DFT results

Calculations on the initial uptake of SnCl4 with no inhibitor on bare Si(100), with buckled dimers (p(2×2)) versus amorphous Si3N4 with 4.3 NH2 and 4.3 NH per nm² (precursor at 10 Pa) with transition-state theory on optB88-vdW//r²SCAN+rVV10 (no better than guessing on published processes) (remark: r2SCAN+rVV10 missed its lab check on sticking probabilities; first steps on ideal surfaces, not a film's selectivity; one patch of a glass that a learned potential made; the slab has a lower form; this approach missed its lab check on selectivity; uptake on bare Si may be too high) yield a common logarithm of the uptake rate on bare Si normalized to that on Si3N4 at 250 °C of 0.0, a common logarithm of the uptake rate on bare Si normalized to that on Si3N4 at 400 °C of 0.1 and a common logarithm of the uptake rate on bare Si normalized to that on Si3N4 at 550 °C of 0.3.